DFT results

| Crystal | System | Functional | Remark | Result |
|---|---|---|---|---|
| 0.25 ML O(hcp)/Ru(0001)-(2×2) | surface Ru atom (bonded to O and 9 Ru, and to C of the adsorbate; 1.1 Å below the adsorbate-free surface's top heavy atom; one of 2 alike) beside intact adsorbed CF2, coverage 0.99 per nm² | RPBE ΔSCF on r2SCAN+rVV10 geometries | its lab check passed, but had no case like this; at best metastable, as a reacted form is lower | Ru 3d5/2 binding energy (referenced to the Fermi level, calibrated to one measured line) 280.07 eV; Ru 3d5/2 CLS relative to the substrate component 0.08 eV |
| pristine cobalt (0001) substrate | Ru atom (bonded to 7 C, and to Co of the surface) of intact adsorbed tricarbonyl(1,3-cyclohexadiene)ruthenium, coverage 1.19 per nm² | RPBE ΔSCF on r2SCAN+rVV10 geometries | its lab check passed, but had no case like this; its calibration, in a metal, may not carry over; less sure for a transition metal in a compound | Ru 3d5/2 binding energy (referenced to the Fermi level, calibrated to one measured line) 280.45 eV |
| hydroxylated α-Al₂O₃(0001) termination with 15.3 μ-OH/nm² | Ru atom (in a molecule with no bond to the surface; bonded to 10 C) of intact adsorbed (2,4-dimethylpentadienyl)(ethylcyclopentadienyl)ruthenium, coverage 0.73 per nm² | r2SCAN ΔSCF on r2SCAN+rVV10 geometries | its lab check passed, but had no case like this; its calibration, in a metal, may not carry over; less sure for a transition metal in a compound | EB(Ru 3d5/2) (adsorbate-free surface E_vac = 0, calibrated to one experimental line) 284.80 eV |
| clean monoclinic HfO₂(001) surface | Ru atom (bonded to 10 C) of intact adsorbed RuCp2, coverage 0.95 per nm² | PBEsol ΔSCF on r2SCAN+rVV10 geometries | its lab check passed, but had no case like this; the surface is metastable, as it has a lower form; its calibration, in a metal, may not carry over; a bond of the surface opens; less sure for a transition metal in a compound | EB(Ru 3d5/2) (adsorbate-free surface E_vac = 0, calibrated to one experimental line) 286.22 eV |